Computed values

Compound, Symmetry, System, Theory, Remark, net magnetic moment μ [μ_B/atom]
In₃V₃As₈, No. 6, -, DFT-r2SCAN, doubtful, 0.05
VReSe₄, No. 187, lattice parameters set to MoReSe₄ values, rev-vdW-DF2, -, 0.05
MnPd₂, No. 62, +1.5% uniaxial deformation along [001], DFT-PBE, -, 0.00
Mn₂NiAuSb₂, No. 160, biaxially strained by -0.5% in the (0001) plane, DFT-PBE, -, 1.49
nickel bismuthide, No. 225, lattice parameters set to CuBi values, DFT-PBE, -, 0.00
BiVTe₄, No. 187, -, DFT (LDA), -, 0.13
LiCu₂F₅, No. 63, -, DFT-PBEsol, -, 0.25
VNbO₄, No. 119, -1.5% uniaxial deformation along [001], DFT-PBE, -, 0.31